Yb-Lu-Co compound Yb3LuCo8 (#115) by GGA-PBEsol => density 11.32 g/cm³
ordered ScTe0.5S0.5 (#194), (0001)-plane biaxial strain: -3.6%, cell clamped out of plane by OFR2 => calculated band gap 0.00 eV